Simulation summary

With LAK on r2SCAN geometries, we obtain for a Ga atom (bonded to 4 O; 3.69 Å from the defect) at interstitial H (charge -1; as H on metal; nearest metals Zn at 1.6 Å, Zn at 1.8 Å, In at 2.7 Å, Zn at 3.2 Å and Zn at 3.6 Å) in a-InGaZnO4 obtained at a quenching rate of 270 K ps⁻¹ (remark: such values missed their lab check; a learned potential made the glass; the structure isn't a minimum in HSE06; usually not the lowest form at this charge) a ⁷¹Ga quadrupole coupling C_Q (eQV_zz/h) of 17.8 MHz.